## SrTeF6 (space group P21/c, No. 14)
r2SCAN results
mass per unit volume: 4.14 g/cm³
energy relative to competing phases: 20 meV atom⁻¹
atomisation energy per atom: 4.16 eV per atom

## Ta7Ge4 (space group C2/m, No. 12)
r2SCAN results
mass per unit volume: 14.09 g/cm³
atomisation energy per atom: 6.84 eV per atom
DOS(E_F): 0.386 per eV per atom

## FeScTiO5 (space group P-1, No. 2)
r²SCAN+U results
mass per unit volume: 4.17 g/cm³

## SrScCoRuAg (space group P21/m, No. 11)
r2SCAN results
mass per unit volume: 5.98 g/cm³
energy relative to competing phases: 94 meV atom⁻¹
atomisation energy per atom: 4.19 eV per atom
DOS(E_F): 0.65 per eV per atom

## Hg3Se2 (space group R-3m)
r²SCAN+rVV10 results
mass per unit volume: 9.80 g/cm³
energy relative to competing phases: 91 meV atom⁻¹
atomisation energy per atom: 1.62 eV per atom
DOS(E_F): 0.23 per eV per atom

## Co3AsO6 (space group R3, No. 146)
r²SCAN+U results
mass per unit volume: 6.00 g/cm³
energy relative to competing phases: 36 meV atom⁻¹

## BiNi3O6 (space group Pc, No. 7)
r²SCAN+U+rVV10 results
mass per unit volume: 7.83 g/cm³
energy relative to competing phases: 49 meV atom⁻¹

## YHfGe2N5 (space group P21/m, No. 11)
r2SCAN results
mass per unit volume: 7.40 g/cm³
energy relative to competing phases: 103 meV atom⁻¹
atomisation energy per atom: 5.60 eV per atom